r2SCAN gives TiGeSi (Fdd2) a modulus of rigidity (G) of 106 GPa and a modulus of elasticity in tension of 253 GPa.

Boltzmann equation in r2SCAN predicts that MoO3 (R3) (temperature: 300) has a directionally averaged lattice thermal conductivity κL at 300 K from the r2SCAN phonon BTE of 3.63 W m⁻¹ K⁻¹, a lowest directional κL at 300 K (r2SCAN, phonon BTE) of 3.41 W m⁻¹ K⁻¹, a highest-to-lowest directional ratio of lattice thermal conductivity κl at 300 K obtained by solving the BTE with r2SCAN force constants of 1.19, a r2SCAN Boltzmann-equation mean phonon linewidth relative to frequency at 300 K of 2.04 % and a ratio of coherence conductivity κc to total lattice thermal conductivity κL at 300 K (BTE with the r2SCAN functional) of 19.51 %.

r2SCAN gives orthorhombic NbRuB (Pmma) a modulus of rigidity (G) of 146 GPa and a modulus of elasticity in tension of 374 GPa.

r2SCANh predicts that monoclinic YSb₃Se₆ (P2₁/c) has a formation enthalpy of -0.75 eV/atom.

G0W0@r2SCAN predicts that orthorhombic silicon carbide (Pbca) has a calculated G0W0+SOC direct band gap of 3.78 eV and a calculated direct QP gap minus fundamental QP gap (G_0W_0, SOC included) of 0.06 eV.

r2SCAN gives the (021) surface of Cs9AuO (Cmmm) a specific surface energy of 0.07 J/m².

r2SCAN gives cadmium metagermanate perovskite (Pnma) a net magnetic moment μ of 0.00 μB per atom.

r2SCAN+D4 gives tetragonal ZrAsTe (P4/nmm) an average volume per atom of 24.3 Å^3/atom.

r2SCAN+U with the gap of HSE06, with independent particles gives tetragonal Cu₂HgO₄ (I4₁/a) a k (film, λ = 365 nm) of 1.72 and a 365 nm refractive index (RI) of the film of 3.68.

a model fitted to full electron-phonon transport (PBEsol, on bands fitted to HSE06's, with spin-orbit coupling) gives hexagonal KSnSb (P6₃mc) (carriers: electrons) a peak directionally averaged thermoelectric power factor for electrons, predicted by a model fit to full matrix elements of 40 μW/(cm K²).

PBEsol gives monoclinic Sr₃Nb₄O₈Te (C2/m) a crystal density of 6.02 g/cm3 and a formation energy with respect to competing phases of 30 meV/atom.

r2SCAN+U gives triclinic CuPtF₄ (P1̄) a net magnetic moment μ of 0.11 μB per atom.

r2SCAN predicts that orthorhombic Ba₃Al₂TiO₄(BO₃)₂F₂ (Amm2) has an ε∞ of 3.43, a wavenumber of the lowest optical phonon at the Γ point of 82 cm-1, a frequency of the highest optical mode at the Γ point (LO–TO splitting included) of 1361 cm-1, an ω_min of the polar optical modes of 82 cm-1 and a static birefringence of 2.37.

PBEsol predicts that hexagonal Zr₂B₂C (P6₃/mmc) has a formation enthalpy of -0.99 eV/atom.

Boltzmann equation in r2SCAN predicts that monoclinic BaNi₃O₆ (C2/m) (temperature: 300) has a r2SCAN average phonon linewidth-to-frequency ratio at 300 K of 0.8 % and a ratio of coherence conductivity κc to total lattice thermal conductivity κL at 300 K (BTE with the r2SCAN functional) of 1.86 %.

r2SCAN+rVV10 predicts that cubic ZnIr₂Te₄ (Fd3̄m) has a net magnetic moment μ of 0.00 μB per atom.

r2SCAN+rVV10 predicts that monoclinic KNbS₂ (P2₁/m) has a modulus of rigidity (G) of 43 GPa and a modulus of elasticity in tension of 108 GPa.

G0W0@r2SCAN predicts that cubic LiIn₂S₄ (Fd3̄m) (start: r²SCAN) has a quasiparticle renormalization factor Z at EF from G₀W₀ on top of r²SCAN of 0.57, a reduction in band dispersion at EF by G₀W₀ corrections to r²SCAN of 0.00 % and a G0W0 occupied bandwidth (r2SCAN starting point) of 5.44 eV.

r2SCAN, for the best-conducting or the mean polarisation predicts that rhombohedral Mg₄Zr₁₂C₃N₁₃ (R3̄m) (remark: above a zero of ε1 at 1.92 eV that is too damped to count) has an energy ħω_pl of the lowest plasma resonance (highest-conductivity or mean polarisation) of 14.41 eV.

r2SCAN+U gives triclinic VWO₅ (P1̄) (remark: without LO-TO splitting) a maximum zone-center phonon frequency (no LO-TO splitting) of 962 cm-1.

r2SCAN gives cubic IrBe₅ (F4̄3m) a formation enthalpy of -0.43 eV/atom.

r2SCAN+rVV10 gives TlAg3In2S6 (C222) a crystal density of 5.36 g/cm3 and a formation energy with respect to competing phases of 24 meV/atom.

Boltzmann equation in PET-MAD, on a structure that the potential relaxed and DFT didn't gives trigonal LaAlTeO₆ (P312) (temperature: 300) a coherence fraction κC/κL at 300 K (MLIP, BTE) of 2.36 %, a 4-phonon scattering normalised by total scattering for heat-transporting modes at 300 K (phonon Boltzmann equation, MLFF) of 3.6 %, a Λ50 at 300 K (phonon BTE, MLIP) of 31.8 nm, a κL along a at 300 K (MLIP, BTE) of 8.70 W m⁻¹ K⁻¹, a b-axis lattice thermal conductivity at 300 K (machine-learned interatomic potential, phonon BTE) of 8.70 W m⁻¹ K⁻¹ and a κL,c(300 K) from MLIP + phonon BTE of 7.97 W m⁻¹ K⁻¹.

r2SCAN+rVV10 predicts that TlSbO3 (P6322) has a modulus of rigidity (G) of 26 GPa and a modulus of elasticity in tension of 64 GPa.